Compound  Case  Functional  Remark  Shortest Zr_ads–Ti_surf bond distance [angstrom]  Shortest C_ads–Ti_surf bond distance [angstrom]  Shortest N_ads–Ti_surf bond distance [angstrom]  Shortest H_ads–Ti_surf bond distance [angstrom]  Largest Δr(Zr–N) upon adsorption [angstrom]  Largest Δr(C–H) upon adsorption [angstrom]
Zr(NEtMe)4 adsorbed on bare Ti(0001)  coverage 0.64 per nm², intact  r²SCAN+rVV10  may include a change of the slab's magnetic state; the slab's magnetism is unchecked; the slab's magnetism is probably much exaggerated; at best metastable, as a reacted form is lower in r2SCAN+rVV10  2.74  2.32  2.27  1.98  0.254  0.050